First-principles data

θ-Al2O3, (Ga_Al–Mg_Al) defect complex, charge +1, spin 1, on the Al site with 4 O at a mean 1.77 Å and the Al site with 6 O at a mean 1.93 Å, about C1 symmetry, nucleus: O with 3 Al at 1.77 to 1.87 Å, 5.03 Å from the atom with the most spin by DD-PBE0 on HSE06 geometries → isotropic ¹⁷O HFCC -5.55 MHz, ¹⁷O dipolar hyperfine coupling T (A∥ = a_iso + 2T) -4.28 MHz, ¹⁷O quadrupolar coupling constant CQ 4.02 MHz, local spin population from Voronoi analysis 0.045 electrons
m-HfO2, (Sc_Hf–Si_Hf) defect complex, charge -2, spin 1/2, about C1 symmetry, nucleus: O with 3 Hf at 2.07 to 2.13 Å, 2.8 Å from the atom with the most spin by DD-PBE0 on HSE06 geometries → isotropic ¹⁷O HFCC -42.1 MHz, ¹⁷O dipolar hyperfine coupling T (A∥ = a_iso + 2T) -4.21 MHz, ¹⁷O quadrupolar coupling constant CQ 0.99 MHz, local spin population from Voronoi analysis 0.049 electrons
baddeleyite (ZrO2), Y_Zr, charge 0, spin 1/2, about C1 symmetry, nucleus: O with 2 Zr at 2.00 to 2.12 Å and 1 Y at 2.17 Å, 2.89 Å from the atom with the most spin by DD-PBE0 on HSE06 geometries (remark: a lower, rearranged state exists) → isotropic ¹⁷O HFCC -5.60 MHz, ¹⁷O dipolar hyperfine coupling T (A∥ = a_iso + 2T) -5.87 MHz, ¹⁷O quadrupolar coupling constant CQ -0.96 MHz, local spin population from Voronoi analysis 0.033 electrons
rutile GeO2, Ru_Ge, charge +1, spin 3/2, about D2h symmetry, nucleus: O with 3 Ge at 1.88 to 1.91 Å, 3.92 Å from the atom with the most spin, mean of 8 alike by PBEsol on HSE06 geometries (remark: not a gapped ground state in this method) → isotropic ¹⁷O HFCC -0.58 MHz, ¹⁷O dipolar hyperfine coupling T (A∥ = a_iso + 2T) -0.46 MHz, ¹⁷O quadrupolar coupling constant CQ 7.75 MHz, local spin population from Voronoi analysis 0.006 electrons